Simulation summary

When the reaction Zr(N(CH3)2)* → Zr(CH3NCH2)* + H* on Al-terminated D023-ZrAl3(110) is calculated with r²SCAN+rVV10//rev-vdW-DF2 (remark: this method puts whole depositions too far uphill), the reaction energy relative to isolated adsorbed species, without coadsorbate interactions is 0.21 eV.

When the reaction MoCp2* + H* → Mo(Cp)* + CpH* on Si-terminated hexagonal MoSi2(10-11) is calculated with rev-vdW-DF2 (remark: this method puts whole depositions too far uphill; the surface itself rearranges), the reaction energy relative to isolated adsorbed species, without coadsorbate interactions is -0.16 eV.